DFT results

[r2SCAN+U shifted to the HSE06 gap] Na₃Mo(PO₄)₂ (P3̄m1, #164): n(0) = 1.73, high-frequency dielectric constant ε∞ = 2.98, n(589 nm) = 1.76, static electronic birefringence = 0.019, Δn(589 nm) = 0.019, reciprocal dispersive power = 33
[r2SCAN shifted to the HSE06 gap] YRuO4 (P21/c): n(0) = 2.74, high-frequency dielectric constant ε∞ = 7.48, n(589 nm) = 3.39, static electronic birefringence = 0.206, Δn(589 nm) = 0.432, absorption threshold for vertical transitions at α = 1 μm⁻¹ = 1.97 eV
[r2SCAN+rVV10 shifted to the HSE06 gap] C₃H₁₄FInN₂O₆P₂ (P1̄, #2): n(0) = 1.59, high-frequency dielectric constant ε∞ = 2.53, n(589 nm) = 1.60, static electronic birefringence = 0.017, Δn(589 nm) = 0.018, reciprocal dispersive power = 70
[r2SCAN+rVV10 shifted to the HSE06 gap] C₁₀H₈N₄ (P1̄, #2): n(0) = 1.86, high-frequency dielectric constant ε∞ = 3.47, n(589 nm) = 1.94, static electronic birefringence = 0.657, Δn(589 nm) = 0.780, reciprocal dispersive power = 14